Calculated properties

- BaN<sub>6</sub>Zr<sub>4</sub> (001) in #11: r²SCAN (remark: may be polar) surface energy γ 1.8 J/m²
- PdSbS in Pca21, (100) surface: r2SCAN+rVV10 surface energy γ 0.6 J/m²
- Zn3V2O8 in Cmce, (131) surface: r²SCAN surface energy γ 0.7 J/m²
- Ni-diopside (CaNiO<sub>6</sub>Si<sub>2</sub>), (13-1) slab: r2SCAN+U surface energy γ 1.1 J/m²
- C<sub>2</sub>Sb<sub>2</sub>Zr<sub>3</sub> (0001) in #164: r²SCAN surface energy γ 0.0 J/m²
- pyrochlore gadolinium stannate (110): r²SCAN surface energy γ 2.0 J/m²
- AsGa<sub>3</sub>Mo<sub>3</sub>Si<sub>2</sub> (001) in #5: r2SCAN+rVV10 surface energy γ 2.2 J/m²
- LuCuZn2O4 in P-3m1, (11-20) surface: r²SCAN surface energy γ 1.1 J/m²
- O<sub>12</sub>Sc<sub>2</sub>Sr<sub>3</sub>Te<sub>2</sub> (11-20) in #148: r²SCAN (remark: may be polar) surface energy γ 1.6 J/m²
- Ba<sub>4</sub>Nb<sub>2</sub>O<sub>9</sub> (021) in #13: r²SCAN surface energy γ 0.7 J/m²
- KBe6I13 in R-3, (3-1-21) surface: r2SCAN+rVV10 surface energy γ 0.2 J/m²
- CaCd<sub>2</sub>MgS<sub>4</sub> (230) in #7: r²SCAN surface energy γ 0.5 J/m²
- As<sub>15</sub>AtCuGa<sub>15</sub> (130) in #8: r²SCAN surface energy γ 0.5 J/m²
- IrLa<sub>3</sub>O<sub>6</sub> (10-11) in #148: r²SCAN (remark: may be polar) surface energy γ 1.0 J/m²
- half-Heusler NiSbSc (210), spin-restricted: r2SCAN+rVV10 surface energy γ 1.8 J/m²
- Al<sub>6</sub>Ca<sub>2</sub>O<sub>11</sub> (110) in #12: r²SCAN surface energy γ 1.2 J/m²
- charge-disproportionated calcium ferrate(IV), (010) slab: r²SCAN surface energy γ 1.0 J/m²
- Li<sub>5</sub>SbTe (101) in #123: r2SCAN+rVV10 (remark: may be polar) surface energy γ 0.6 J/m²
- Cu2Al2O5 in Pna21, (110) surface: r2SCAN+U surface energy γ 1.3 J/m²
- ZrGe in P213, (100) surface: r²SCAN surface energy γ 0.6 J/m²
- ZnGaAlO4 in Imma, (110) surface: r²SCAN surface energy γ 1.5 J/m²
- BaCoGa<sub>6</sub> (111) in #123, spin-restricted: PBEsol surface energy γ 1.0 J/m²
- Ti4WGe3 in I4/mcm, (211) surface: r²SCAN surface energy γ 2.1 J/m²
- LiScHf4Zr15O39 in P1, (010) surface: r²SCAN (remark: may be polar) surface energy γ 1.3 J/m²
- Lu3Pd5 in Cmcm, (001) surface: r2SCAN+rVV10 surface energy γ 1.6 J/m²
- CFe<sub>12</sub>N<sub>2</sub> (10-12) in #149: r²SCAN surface energy γ 1.9 J/m²
- Al<sub>4</sub>Nb<sub>10</sub>Zn (010) in #10: r²SCAN surface energy γ 2.3 J/m²
- Al<sub>2</sub>InTa (213) in #139: r²SCAN surface energy γ 1.6 J/m²
- Ru2PtGa3 in Cmmm, (151) surface: r²SCAN surface energy γ 1.9 J/m²
- NbRh<sub>2</sub>Ti (112) in #139: r²SCAN surface energy γ 1.9 J/m²
- CdMg<sub>4</sub>S<sub>5</sub> (210) in #82: r2SCAN+rVV10 surface energy γ 0.7 J/m²
- Ca<sub>3</sub>Se<sub>4</sub>Sn (110) in #221: r2SCAN+rVV10 surface energy γ 0.7 J/m²